Calculated properties

NbSi2 (space group P6222, no. 180), Pt solute, chemical-potential range limited by precipitation of the pure elements or by vacancies forming spontaneously, without other compounds as competing phases by r²SCAN (remark: this method missed its lab check) => activation energy for Si-vacancy-mediated diffusion at equilibrium under Nb-rich conditions, referenced to the most stable site 2.19 eV, activation energy for Si-vacancy-mediated diffusion at equilibrium under Si-rich conditions, referenced to the most stable site 3.53 eV